NaAg2ScBr6 [R3, No. 146] | hybrid DFT (HSE06) | calculated minimum vertical gap between the valence and conduction bands 3.61 eV | calculated band gap in the presence of spin-orbit coupling 3.55 eV
RbLiPuS3 [P21/m, No. 11] | r2SCAN+rVV10 | calculated minimum vertical gap between the valence and conduction bands 0.73 eV | calculated band gap in the presence of spin-orbit coupling 0.57 eV